Computed values

- 1T-TaS₂, substitutional antimony impurity at the tantalum site, on 1 of 9 sublattice sites: DFT-LDA density of states within about 0.4 eV of the Fermi level 0.408 states/eV per atom
- Pd₃Ni₃In₁₄ (space group R3m), substitutional cobalt impurity at the nickel site, on 1 of 6 sublattice sites: DFT (PBEsol) density of states within about 0.4 eV of the Fermi level 0.314 states/eV per atom
- Y₄C₅ (space group Pbam), substitutional hafnium impurity at the yttrium site (5-fold site), on 1 of 16 sublattice sites: DFT (PBEsol) (remark: doubtful: the cells may differ in a second way, such as a distortion that only some of them made, so their differences needn't come from the stated change) density of states within about 0.4 eV of the Fermi level 0.308 states/eV per atom
- MgAg₂Cu (space group Fmmm): DFT-LDA density of states within about 0.4 eV of the Fermi level 0.290 states/eV per atom
- Co₂AlGe₂ (space group P3̄m1), neutral vacant aluminum site, 30-atom host supercell: BEEF-vdW density of states within about 0.4 eV of the Fermi level 0.589 states/eV per atom
- Sr₂MgAu₄Si₃ (space group P4̄m2), neutral vacant magnesium site, 40-atom host supercell: HSE06 hybrid DFT density of states within about 0.4 eV of the Fermi level 0.300 states/eV per atom
- La2TiZnBiAsO2 (space group I212121): DFT (PBEsol) density of states within about 0.4 eV of the Fermi level 0.567 states/eV per atom, energy of mixing from La2TiZnAs2O2 and La2TiZnBi2O2 in the P-4m2 structure 19.55 meV/atom
- La₃Ag₂Al₇ (space group R3̄m), neutral vacant lanthanum site (20-fold site), 48-atom host supercell: r2SCAN meta-GGA density of states within about 0.4 eV of the Fermi level 0.411 states/eV per atom
- Co₅Al₅Ga (space group Imm2): DFT (PBEsol) density of states within about 0.4 eV of the Fermi level 0.470 states/eV per atom, energy of mixing from Co5Ga6 and Co5Al6 in the Immm structure -8.279 meV/atom
- Hf₄SbAs₂P (space group P6̄m2): rev-vdW-DF2 density of states within about 0.4 eV of the Fermi level 0.301 states/eV per atom
- AuIn₂ (space group Fm3̄m), substitutional ruthenium impurity at the indium site, doped with 25% ruthenium: r2SCAN+rVV10 density of states within about 0.4 eV of the Fermi level 0.660 states/eV per atom
- Ti2TaSb (space group P42/mmc), neutral Ta-on-Sb antisite, 32-atom cell: mTASK density of states within about 0.4 eV of the Fermi level 1.010 states/eV per atom